formula; method; remark; standard deviation across sites of the energy of a hydroxyl next to two trapped electrons relative to the hydride in charge state -1 [eV]
H at an interstitial site in amorphous In-Al oxide (In:Al = 2:1 at. ratio); r2SCAN; "a learned potential made the glass; not checked against measurements; some of its traps are shallow in r2SCAN, and may ionise in a larger cell"; 0.40
H at an interstitial site in amorphous In-W oxide (In:W = 14:1 at. ratio); HISS; "a learned potential made the glass; not checked against measurements; some of its traps are shallow in r2SCAN, and may ionise in a larger cell"; 0.44